r²SCAN on r²SCAN+rVV10 geometries predicts that an O atom (bonded to H and O; donating an H bond to O) of intact adsorbed H2O2 on clean m-ZrO2(-111) (areal coverage of 0.75 per square nanometer) (remark: at best metastable, as a reacted form is lower) has an O Bader charge (ground state) of -0.63 e.

r²SCAN on r²SCAN+rVV10 geometries gives a surface O atom (bonded to 5 La; 3.3 Å below the adsorbate-free surface's top heavy atom) beside reacted XeF2 (split into Xe (with no bond to the surface) and 2 × F (on La)) on (0001) face of hexagonal-phase La2O3 after hydroxylation, with OH at an areal density of 10.0 nm⁻² (areal coverage of 0.83 per square nanometer) (remark: one of several forms of this termination; the surface is metastable, as it has a lower form; other products may be lower) an O Bader charge (ground state) of -1.41 e.

r²SCAN on r²SCAN+rVV10 geometries predicts that a surface O atom (bonded to H and Si, and to Ti of the adsorbate; 3.3 Å below the adsorbate-free surface's top heavy atom) beside intact adsorbed TiF4 on α-cristobalite SiO2(101) surface with 2.4 OSi(CH3)3 and 2.4 OH groups per nm² (areal coverage of 0.61 per square nanometer) (remark: one of several forms of this termination) has an O Bader charge (ground state) of -1.46 e and an atoms-in-molecules (AIM) charge on O with the core vacancy present and its charge counted of -0.91 e.

r²SCAN on r²SCAN+rVV10 geometries predicts that a surface O atom (bonded to H and Zn, and to Si of the adsorbate; donating an H bond to O; 0.6 Å above the adsorbate-free surface's top heavy atom) beside intact adsorbed trisilylamine on hydroxylated wurtzite ZnO(0001) (5.6 bridging OH/nm²) (areal coverage of 0.92 per square nanometer) (remark: the slab has an unscreened polarization field; at best metastable, as a reacted form is lower; a bond of the surface opens) has an O Bader charge (ground state) of -1.46 e and an atoms-in-molecules (AIM) charge on O with the core vacancy present and its charge counted of -0.90 e.

r2SCAN predicts that P at the Si position next to Al at the Si position in HfSiO4 (space group I4_1/amd) (in the q = 0 charge state) has a net Bader charge of one oxygen atom located 1.8 Å from the centre of the defect of -1.48 e, a net Bader charge of one oxygen atom located 1.9 Å from the centre of the defect of -1.42 e, an O Bader charge averaged over 2 atoms located 2.0 Å from the center of the defect of -1.49 e, an O Bader charge averaged over 2 atoms located 2.1 Å from the center of the defect of -1.42 e, a Hf Bader charge averaged over 2 atoms located 2.8 Å from the center of the defect of 2.73 e and a net Bader charge of one oxygen atom located 3.3 Å from the centre of the defect of -1.48 e.

r²SCAN on r²SCAN+rVV10 geometries predicts that a surface O atom (bonded to H and Sn, and to Al of the adsorbate; donating an H bond to O; 0.1 Å above the adsorbate-free surface's top heavy atom) beside the adsorbed product of the step O-H* + AlMe3 → O-AlMe2* + CH4 on hydroxylated rutile SnO2(110) slab, 4.7 terminal OH and 4.7 μ-OH per nm² (areal coverage of 0.78 per square nanometer) (remark: the product may have lower forms) has an O Bader charge (ground state) of -1.40 e and an atoms-in-molecules (AIM) charge on O with the core vacancy present and its charge counted of -0.87 e.

r2SCAN predicts that La on Al's site next to a vacancy of O in α-Al2O3 (space group R-3c) (charge +2) has a net Bader charge of one oxygen atom located 2.8 Å from the centre of the defect of -1.67 e, a net Bader charge of one aluminum atom located 2.8 Å from the centre of the defect of 2.48 e, a net Bader charge of one oxygen atom located 3.1 Å from the centre of the defect of -1.56 e, a net Bader charge of one oxygen atom located 3.2 Å from the centre of the defect of -1.69 e, a net Bader charge of one aluminum atom located 3.4 Å from the centre of the defect of 2.46 e and a net Bader charge of one oxygen atom located 3.4 Å from the centre of the defect of -1.66 e.

r2SCAN gives In at the Ga position next to F at the O position in β-Ga2O3 (space group C2/m) (net charge +1, Ga and O sites with Ga–O bond lengths of 1.94–2.07 Å (×6) and 1.84–1.94 Å (×3) respectively) an O Bader charge averaged over 2 atoms located 3.1 Å from the center of the defect of -1.29 e, a net Bader charge of one oxygen atom located 3.2 Å from the centre of the defect of -1.30 e, a net Bader charge of one oxygen atom located 3.3 Å from the centre of the defect of -1.31 e, a net Bader charge of one oxygen atom located 3.7 Å from the centre of the defect of -1.28 e, an O Bader charge averaged over 2 atoms located 3.8 Å from the center of the defect of -1.29 e and a net Bader charge of one oxygen atom located 3.9 Å from the centre of the defect of -1.30 e.

r2SCAN gives Ga on Si's site next to O on C's site in 4H-SiC (space group P63mc) (4H polytype, charge -1, on the C site with 4 Si at 1.89 Å and the Si site with 4 C at 1.89 to 1.90 Å, atom: O with 2 Si at 1.67 to 1.68 Å and 1 Ga at 2.25 Å, part of the defect) a net Bader charge on O in the ground state of -1.67 e.

r²SCAN on r²SCAN+rVV10 geometries predicts that an O atom (in ClH2OSi; bonded to H and Si; donating an H bond to O) of the adsorbed product of the step O-SiHCl2* + H2O → O-SiHCl(OH)* + HCl (earlier: SiHCl3 binds at O-H and loses Cl as HCl) on a-InGaZnO4 (6.9 OH/nm²) (areal coverage of 0.86 per square nanometer) (remark: one small patch, and a learned potential made the glass; the surface is metastable, as it has a lower form; the product may have lower forms) has an O Bader charge (ground state) of -1.50 e, an atoms-in-molecules (AIM) charge on O with the core vacancy present and its charge counted of -0.85 e and a number of electrons gained by the adsorbate on core-hole formation from Bader analysis, which overestimates the charge transfer of 0.17.

r2SCAN predicts that an O atom (bonded to 1 Si at 1.57 Å and 1 Mg at 1.84 Å with an angle of 123°; bonded to the added Mg; 4.6 Å into the amorphous SiO2 from the electrode's outer plane) at Mg on Si's site (3.2 Å into the amorphous SiO2 from the electrode's outer plane) in a stack of amorphous SiO2 between Mo(110) electrodes with 1.8 more O per nm² (remark: one small model of the interface; the stack has a lower, rebuilt form; includes a wider rearrangement of the stack) has an O Bader charge (ground state) of -1.66 e and an electron gain on the core-hole atom in bands within about 1 eV of the Fermi level of 0.00.

r2SCAN predicts that Ta at the Hf position next to Sc at the Hf position in ordered Hf0.5Zr0.5O2 (space group Pc) (defect with net charge 0 in the polar orthorhombic polymorph, (001) planes occupied alternately by hafnium and zirconium) has a net Bader charge of one oxygen atom located 1.2 Å from the centre of the defect of -1.32 e, a net Bader charge of one oxygen atom located 1.3 Å from the centre of the defect of -1.28 e, a net Bader charge of one oxygen atom located 2.3 Å from the centre of the defect of -1.30 e, a net Bader charge of one oxygen atom located 2.7 Å from the centre of the defect of -1.35 e, an O Bader charge averaged over 4 atoms located 2.9 Å from the center of the defect of -1.31 e and a net Bader charge of one oxygen atom located 3.2 Å from the centre of the defect of -1.32 e.